Simulation summary

Q: What does optB86b-vdW give for an antiparallel bilayer of H-WTe2 on H-MoTe2 midway between AbA BaB and AbA CbC stacking (atomic planes listed from the bottom, A/B/C for anions, layers strained to share one in-plane unit cell) (remark: not checked against measurements)?
A: The potential step (top vacuum minus bottom vacuum) is 37.2 mV.

Task: estimate the RPBE result for interstitial O at the Σ11 (113)[1-10] STGB in CaF2-type NiSi2 (A = 0.72 nm² per solute) (remark: not checked against measurements).
Answer: Rice-Wang ΔW_sep per solute, most favorable free-surface site on either side of the fracture (< 0 embrittling) -0.67 eV

Task: estimate the HSE06-D3//r2SCAN+rVV10 result for AlCl3 adsorbed on Si-CH3-terminated a-SiO2 (4.1 Si-CH3 nm⁻²) (molecularly adsorbed at 0.69 per nm²) (remark: not checked against measurements; one small patch, and a learned potential made the glass; counts from the monomer, though the vapour can be largely dimers).
Answer: adsorbate binding energy Eb (more negative = stronger binding) -1.41 eV

Q: What does LAK on r2SCAN geometries give for an O atom (bonded to 1 In, 1 Ga and 1 Zn at 1.84 to 2.08 Å) in low-density amorphous InGaZnO4 (5.24 g/cm³) (undefected host, quenched structure no. 6) (remark: such values missed their lab check; a learned potential made the glass)?
A: The ¹⁷O quadrupolar coupling constant C_Q is 4.42 MHz.

Q: What does r2SCAN+rVV10 give for the reaction SiH4(g) → SiH3* + H* (dissociative adsorption; SiH3 goes to the Si atom and H to the Ge atom) at the two atoms of one dimer (bare Si and bare Ge) on clean, fully strained Si0.5Ge0.5(001)-2×1, lattice-matched in plane to Si (strain −2.0%) (surface supercell of 2.36 nm²) (remark: not checked against measurements; one random arrangement of the alloy)?
A: The adsorption energy before reaction (negative if bound) is -0.35 eV and the E(product) − E(separated reactants) is -1.89 eV.

Q: What does r2SCAN + T-matrix and Boltzmann transport give for the Al(Si) defect in diamond cubic Si (q = -1, defect density 1×10²⁰ cm⁻³, without phonon-carrier scattering) (remark: this method missed its lab check on dopants that give free carriers)?
A: The mean inverse phonon lifetime at 1 THz from the defect mass difference alone is 4.1e-05 ns⁻¹, the mean inverse phonon lifetime at 1.5 THz from the defect mass difference alone is 0.00022 ns⁻¹, the mean inverse phonon lifetime at 2 THz from the defect mass difference alone is 0.00076 ns⁻¹, the mean inverse phonon lifetime at 3 THz from the defect mass difference alone is 0.0061 ns⁻¹, the mean inverse phonon lifetime at 4 THz from the defect mass difference alone is 0.042 ns⁻¹ and the mean inverse phonon lifetime at 6 THz from the defect mass difference alone is 0.087 ns⁻¹.

Q: What does r2SCAN on r2SCAN+rVV10 geometries give for a C atom (in C5H5Mg; bonded to H, 2 C and Mg; one of 5 alike) of reacted MgCp2 (split into C5H5Mg (on Ni) and C5H5 (on Ni and Si)) on bare NiSi(010), in the setting Pnma, whose b is the shortest axis (coverage 0.89 per nm²) (remark: the thin slab distorts; the surface is metastable, as it has a lower form; other products may be lower)?
A: The C Bader charge (ground state) is -0.21 e and the peak-to-peak variation of the initial-state carbon 1s shift among like atoms is 0.06 eV.

Q: What does r2SCAN+rVV10 give for HfI4 adsorbed on a full inhibitor layer of (dimethylamino)trimethylsilane (bound by SiMe3(NMe2) → SiC5H14N* + ½ H2; 1.9 per nm²), less one molecule per cell, on Ru (0001), bare (supercell area of 1.57 nm²)?
A: The shortest distance from the molecule's I to the surface's Ru is 2.71 angstrom, the shortest distance from the molecule's Hf to the surface's Ru is 2.46 angstrom, the precursor Hf height above the top non-hydrogen atom of the undisturbed layer is -2.5 angstrom and the Bader charge of the adsorbate is -0.05 e.

Q: What does HSE06-D3(BJ)//r2SCAN+rVV10 give for the reaction MoCl5 → MoCl4* + Cl* at a full inhibitor layer of bis(dimethylamino)dimethylsilane (bound by SiMe2(NMe2)2 + H* → SiC4H12N* + C2H7N; 1.7 per nm²) on amorphous HfO2 with 6.7×10¹⁴ OH/cm² (supercell area of 1.19 nm²) (remark: not checked against measurements; a higher saddle may lie on the way; an unconfirmed saddle; its electronic state is in doubt; one patch of a glass that a learned potential made)?
A: The Ea from the adsorbed state is 0.32 eV.

Task: estimate the harmonic transition-state theory on optB88-vdW//rev-vdW-DF2 result for the reaction cyclo[CH2CH2CH2CH2CHCH]* → cyclo[CH2CH2CH2CHCHCH]* + H* on N/Ti-terminated TiN(100) (remark: the same calculation in rev-vdW-DF2 missed its lab check on barriers).
Answer: decadic logarithm of the forward rate coefficient in s⁻¹ at 200 °C -0.3, decadic logarithm of the forward rate coefficient in s⁻¹ at 300 °C 1.8, decadic logarithm of the forward rate coefficient in s⁻¹ at 400 °C 3.4, common logarithm of the rate constant of the back reaction in s⁻¹ per site, at 300 °C and unit coverages 5.6 and log10 of the reactive uptake coefficient per gas-surface collision at T = 300 °C -7.9

Q: What does r2SCAN on r2SCAN+rVV10 geometries give for a C atom (bonded to 2 H, C and Zn) of intact adsorbed ZnEt2 on Mo(110)-(2×1) with 0.5 ML of O in threefold hollow sites (0.89 nm⁻² coverage) (remark: at best metastable, as a reacted form is lower)?
A: The C Bader charge (ground state) is -0.28 e, the q_Bader(C) with the core hole (hole charge included) is -1.14 e and the number of electrons gained by the adsorbate on core-hole formation from Bader analysis, which overestimates the charge transfer is 0.53.

Q: What does RPBE give for Co substituting for Al at the (211) twin boundary in θ-CuAl2 (1.36 solute atoms/nm²) (remark: not checked against measurements; may include another fault beside the boundary)?
A: The ΔE_seg, most stable site, referenced to the like site in bulk CuAl2 (negative for binding) is -0.87 eV.

Task: estimate the DFT-LDA result for layered hexagonal (held flat) AlN with Mg on 8.33% of the cation sites and Zr on 8.33% of the cation sites (stress-free, one quasi-random Al40Mg4Zr4N48 cell) (remark: the same calculation in HSE06 missed its lab check).
Answer: computed electronic band gap (counting any defect levels) 1.9 eV

Task: estimate the r2SCAN on r2SCAN+rVV10 geometries result for a C atom (in CO; bonded to O, and to 3 Cu of the surface) of the adsorbed product of the step Mo(CO)6 → Mo(CO)5* + CO* on bare Cu(111) (coverage 1.14 per nm²) (remark: the product may have lower forms).
Answer: C Bader charge (ground state) 0.72 e, q_Bader(C) with the core hole (hole charge included) 0.03 e and number of electrons gained by the adsorbate on core-hole formation from Bader analysis, which overestimates the charge transfer 1.17

Q: What does r2SCAN+rVV10 give for the reaction O-[C6H15Si]* + MoO2Cl2 → O-MoOCl2(O[C6H15Si])* at a full inhibitor layer of butyl(dimethylamino)dimethylsilane (bound by SiMe2(nBu)(NMe2) + H* → SiC6H15* + C2H7N; 2.7 per nm²) on amorphous Al2O3 with 7.2×10¹⁴ OH/cm² (supercell area of 1.11 nm²) (remark: an unconfirmed saddle; one patch of a glass that a learned potential made; the slab has a lower form)?
A: The shorter reacting Si-O distance at the transition state is 1.65 angstrom, the longer reacting Si-O distance at the transition state is 3.16 angstrom and the d(Mo–O) of the reacting pair at the TS is 2.89 angstrom.

Task: estimate the harmonic transition-state theory on rev-vdW-DF2 result for AlH(CH2CHCH2)* → Al(CH2CHCH2)* + H* on Al/Ir-terminated IrAl(110) (remark: this method missed its lab check on barriers).
Answer: decadic logarithm of the forward rate coefficient in s⁻¹ at 200 °C 11.7, decadic logarithm of the forward rate coefficient in s⁻¹ at 300 °C 11.9, decadic logarithm of the forward rate coefficient in s⁻¹ at 400 °C 12.1 and common logarithm of the rate constant of the back reaction in s⁻¹ per site, at 300 °C and unit coverages 10.0